Within DFT (PBEsol), ScTi2N3 in P-3m1 is found to have an average surface energy γ_avg of the Wulff particle of 1.473 J m⁻², a Wulff area ratio A_{hkl}/A_total for the dominant form of 100 %, an ECS flatness of 1, an elongation of the Wulff shape of 1, a degree of sphericity of the equilibrium crystal habit of 0.81 and a formation energy of a 5-nanometer particle of -1.846 eV/atom.
CaNiGe2O6 in C2/c was studied in r2SCAN+U, where its average surface energy γ_avg of the Wulff particle equals 1.04 J m⁻², its Wulff area ratio A_{hkl}/A_total for the dominant form equals 43 %, its ECS flatness equals 1.23, its elongation of the Wulff shape equals 1.172, its degree of sphericity of the equilibrium crystal habit equals 0.90 and its formation energy of a 5-nanometer particle equals -2.054 eV/atom.
Within DFT (PBEsol), Bi2Ru2O7 pyrochlore is found to have an average surface energy γ_avg of the Wulff particle of 1.029 J m⁻², an ECS flatness of 1, an elongation of the Wulff shape of 1 and a formation energy of a 5-nanometer particle of -1.088 eV/atom.
Within r2SCAN+rVV10, HgGaSbTe in Pmn2_1 is found to have an average surface energy γ_avg of the Wulff particle of 0.38 J m⁻², a Wulff area ratio A_{hkl}/A_total for the dominant form of 44 %, an ECS flatness of 1.531, an elongation of the Wulff shape of 1.21, a degree of sphericity of the equilibrium crystal habit of 0.88 and a formation energy of a 5-nanometer particle of -0.093 eV/atom.
CdGa2SnAs4 in I-4 was studied in r2SCAN+rVV10, where its average surface energy γ_avg of the Wulff particle equals 0.78 J m⁻², its Wulff area ratio A_{hkl}/A_total for the dominant form equals 52 %, its ECS flatness equals 1, its elongation of the Wulff shape equals 1, its degree of sphericity of the equilibrium crystal habit equals 0.95 and its formation energy of a 5-nanometer particle equals -0.138 eV/atom.
Sr4CaO5 in R-3m was studied in r2SCAN meta-GGA, where its average surface energy γ_avg of the Wulff particle equals 0.63 J m⁻², its Wulff area ratio A_{hkl}/A_total for the dominant form equals 100 %, its ECS flatness equals 1, its elongation of the Wulff shape equals 1, its degree of sphericity of the equilibrium crystal habit equals 0.81 and its formation energy of a 5-nanometer particle equals -2.911 eV/atom.
Fe3CoGa in R-3m was studied in r2SCAN meta-GGA, where its average surface energy γ_avg of the Wulff particle equals 2.23 J m⁻², its ECS flatness equals 1.01, its elongation of the Wulff shape equals 1, its degree of sphericity of the equilibrium crystal habit equals 0.97 and its formation energy of a 5-nanometer particle equals 0.069 eV/atom.
Tl2Nb3Se6 in P-62m was studied in r2SCAN meta-GGA, where its average surface energy γ_avg of the Wulff particle equals 0.28 J m⁻², its Wulff area ratio A_{hkl}/A_total for the dominant form equals 71 %, its ECS flatness equals 4.67, its elongation of the Wulff shape equals 1, its degree of sphericity of the equilibrium crystal habit equals 0.62 and its formation energy of a 5-nanometer particle equals -0.852 eV/atom.
CuIn3As2Se2 in P-4m2 was studied in r2SCAN meta-GGA, where its average surface energy γ_avg of the Wulff particle equals 0.40 J m⁻², its Wulff area ratio A_{hkl}/A_total for the dominant form equals 50 %, its ECS flatness equals 2.22, its elongation of the Wulff shape equals 1, its degree of sphericity of the equilibrium crystal habit equals 0.81 and its formation energy of a 5-nanometer particle equals -0.367 eV/atom.
Hf2CAs in P6_3/mmc was studied in r2SCAN meta-GGA, where its average surface energy γ_avg of the Wulff particle equals 1.70 J m⁻², its Wulff area ratio A_{hkl}/A_total for the dominant form equals 46 %, its ECS flatness equals 1, its elongation of the Wulff shape equals 1.32, its degree of sphericity of the equilibrium crystal habit equals 0.93 and its formation energy of a 5-nanometer particle equals -0.886 eV/atom.
Within r2SCAN meta-GGA, Nb2Se2S in P2_1/m is found to have an average surface energy γ_avg of the Wulff particle of 0.36 J m⁻², a Wulff area ratio A_{hkl}/A_total for the dominant form of 64 %, an ECS flatness of 3.51, an elongation of the Wulff shape of 1.03, a degree of sphericity of the equilibrium crystal habit of 0.68 and a formation energy of a 5-nanometer particle of -1.023 eV/atom.
Within r2SCAN+rVV10, TiSi2O6 in C2/c is found to have an average surface energy γ_avg of the Wulff particle of 1.02 J m⁻², a Wulff area ratio A_{hkl}/A_total for the dominant form of 48 %, an ECS flatness of 1.04, an elongation of the Wulff shape of 1.49, a degree of sphericity of the equilibrium crystal habit of 0.85 and a formation energy of a 5-nanometer particle of -3.041 eV/atom.
rutile SnO2 (face: (3 0 1)) was studied in r2SCAN+rVV10, where its average surface energy γ_avg of the Wulff particle equals 1.79 J m⁻², its Wulff area ratio A_{hkl}/A_total for the dominant form equals 32 %, its ECS flatness equals 1, its elongation of the Wulff shape equals 1.25, its degree of sphericity of the equilibrium crystal habit equals 0.944 and its formation energy of a 5-nanometer particle equals -1.783 eV/atom.
Within r2SCAN+rVV10, YMg4Pd in Cmcm is found to have an average surface energy γ_avg of the Wulff particle of 1.058 J m⁻², a Wulff area ratio A_{hkl}/A_total for the dominant form of 23 %, an ECS flatness of 1.06, an elongation of the Wulff shape of 1.04, a degree of sphericity of the equilibrium crystal habit of 0.96 and a formation energy of a 5-nanometer particle of -0.130 eV/atom.
Within r2SCAN meta-GGA, NbMoB in Cmcm (face: (0 1 0)) is found to have an average surface energy γ_avg of the Wulff particle of 2.84 J m⁻², a Wulff area ratio A_{hkl}/A_total for the dominant form of 38 %, an ECS flatness of 1.02, an elongation of the Wulff shape of 1.06, a degree of sphericity of the equilibrium crystal habit of 0.94 and a formation energy of a 5-nanometer particle of -0.127 eV/atom.
Sr2Hf7O16 in R-3 (face: (1 1 12)) was studied in r2SCAN+rVV10, where its average surface energy γ_avg of the Wulff particle equals 1.26 J m⁻², its Wulff area ratio A_{hkl}/A_total for the dominant form equals 85 %, its ECS flatness equals 1, its elongation of the Wulff shape equals 1.3, its degree of sphericity of the equilibrium crystal habit equals 0.84 and its formation energy of a 5-nanometer particle equals -3.658 eV/atom.
2H-TaS2 was studied in r2SCAN+rVV10, where its average surface energy γ_avg of the Wulff particle equals 0.426 J m⁻², its Wulff area ratio A_{hkl}/A_total for the dominant form equals 68 %, its ECS flatness equals 4.76, its elongation of the Wulff shape equals 1, its degree of sphericity of the equilibrium crystal habit equals 0.64 and its formation energy of a 5-nanometer particle equals -1.111 eV/atom.
MgGa2SiN4 in Pmn2_1 was studied in r2SCAN meta-GGA, where its average surface energy γ_avg of the Wulff particle equals 2.08 J m⁻², its Wulff area ratio A_{hkl}/A_total for the dominant form equals 40 %, its ECS flatness equals 1.01 and its formation energy of a 5-nanometer particle equals -0.808 eV/atom.
Within r2SCAN+D4, Nb2PtTe7 in C2/m is found to have an average surface energy γ_avg of the Wulff particle of 0.31 J m⁻², a Wulff area ratio A_{hkl}/A_total for the dominant form of 57 %, an ECS flatness of 2.5, an elongation of the Wulff shape of 1.39, a degree of sphericity of the equilibrium crystal habit of 0.74 and a formation energy of a 5-nanometer particle of -0.379 eV/atom.
HfSnO4 in P2/c was studied in r2SCAN meta-GGA, where its average surface energy γ_avg of the Wulff particle equals 1.48 J m⁻², its Wulff area ratio A_{hkl}/A_total for the dominant form equals 29 %, its ECS flatness equals 1.049, its elongation of the Wulff shape equals 1.09, its degree of sphericity of the equilibrium crystal habit equals 0.93 and its formation energy of a 5-nanometer particle equals -2.662 eV/atom.
Nb5In2 in I4/mmm was studied in r2SCAN meta-GGA, where its average surface energy γ_avg of the Wulff particle equals 1.93 J m⁻², its Wulff area ratio A_{hkl}/A_total for the dominant form equals 24 %, its ECS flatness equals 1.13, its elongation of the Wulff shape equals 1, its degree of sphericity of the equilibrium crystal habit equals 0.95 and its formation energy of a 5-nanometer particle equals 0.222 eV/atom.
MnCo3Ge2 in P-3m1 was studied in r2SCAN meta-GGA, where its average surface energy γ_avg of the Wulff particle equals 1.64 J m⁻², its Wulff area ratio A_{hkl}/A_total for the dominant form equals 39 %, its ECS flatness equals 1.14, its elongation of the Wulff shape equals 1, its degree of sphericity of the equilibrium crystal habit equals 0.93 and its formation energy of a 5-nanometer particle equals -0.032 eV/atom.
Within r2SCAN meta-GGA, Gd3InO6 in Ia-3 is found to have an average surface energy γ_avg of the Wulff particle of 0.921 J m⁻², an ECS flatness of 1, an elongation of the Wulff shape of 1 and a formation energy of a 5-nanometer particle of -3.090 eV/atom.
Within r2SCAN+rVV10, Ba2ZnTeO6 in C2/m is found to have an average surface energy γ_avg of the Wulff particle of 1.15 J m⁻², a Wulff area ratio A_{hkl}/A_total for the dominant form of 37 %, an ECS flatness of 1.03, an elongation of the Wulff shape of 1.37, a degree of sphericity of the equilibrium crystal habit of 0.908 and a formation energy of a 5-nanometer particle of -2.155 eV/atom.
Within r2SCAN+rVV10, Hg4Te3S in I-42m is found to have an average surface energy γ_avg of the Wulff particle of 0.27 J m⁻², a Wulff area ratio A_{hkl}/A_total for the dominant form of 51 %, an ECS flatness of 1.17, an elongation of the Wulff shape of 1, a degree of sphericity of the equilibrium crystal habit of 0.92 and a formation energy of a 5-nanometer particle of -0.091 eV/atom.
Within r2SCAN meta-GGA, AlTaO4 in C2/m is found to have an average surface energy γ_avg of the Wulff particle of 1.01 J m⁻², a Wulff area ratio A_{hkl}/A_total for the dominant form of 33 %, an ECS flatness of 1.09, an elongation of the Wulff shape of 1.04, a degree of sphericity of the equilibrium crystal habit of 0.85 and a formation energy of a 5-nanometer particle of -3.097 eV/atom.
Zr5BN4 in C2/m was studied in r2SCAN meta-GGA, where its average surface energy γ_avg of the Wulff particle equals 1.612 J m⁻², its ECS flatness equals 1.01, its elongation of the Wulff shape equals 1.02, its degree of sphericity of the equilibrium crystal habit equals 0.81 and its formation energy of a 5-nanometer particle equals -1.525 eV/atom.
Ba2ZnAs2 in Ibam was studied in DFT (PBEsol), where its average surface energy γ_avg of the Wulff particle equals 0.47 J m⁻², its Wulff area ratio A_{hkl}/A_total for the dominant form equals 33 %, its ECS flatness equals 1.32, its elongation of the Wulff shape equals 1.187, its degree of sphericity of the equilibrium crystal habit equals 0.89 and its formation energy of a 5-nanometer particle equals -0.856 eV/atom.
Within DFT-LDA, Y3InN2 in P63/mmc is found to have an average surface energy γ_avg of the Wulff particle of 1.38 J m⁻², a Wulff area ratio A_{hkl}/A_total for the dominant form of 38 %, an ECS flatness of 1, an elongation of the Wulff shape of 1.23, a degree of sphericity of the equilibrium crystal habit of 0.93 and a formation energy of a 5-nanometer particle of -1.353 eV/atom.
Within r2SCAN meta-GGA, Zr10Al3Sb3 in Fmm2 is found to have an average surface energy γ_avg of the Wulff particle of 1.65 J m⁻², a Wulff area ratio A_{hkl}/A_total for the dominant form of 28 %, an ECS flatness of 1.04, an elongation of the Wulff shape of 1.02, a degree of sphericity of the equilibrium crystal habit of 0.97 and a formation energy of a 5-nanometer particle of -0.402 eV/atom.
Within r2SCAN+rVV10, Hf3C2 in C2/m is found to have an average surface energy γ_avg of the Wulff particle of 2.45 J m⁻², a Wulff area ratio A_{hkl}/A_total for the dominant form of 56 %, an ECS flatness of 1.05, an elongation of the Wulff shape of 1.02, a degree of sphericity of the equilibrium crystal habit of 0.86 and a formation energy of a 5-nanometer particle of -0.638 eV/atom.
Within r2SCAN meta-GGA, Mn5Ge in Amm2 is found to have an average surface energy γ_avg of the Wulff particle of 1.32 J m⁻², a Wulff area ratio A_{hkl}/A_total for the dominant form of 38 %, an ECS flatness of 1.03, an elongation of the Wulff shape of 1.01, a degree of sphericity of the equilibrium crystal habit of 0.93 and a formation energy of a 5-nanometer particle of 0.101 eV/atom.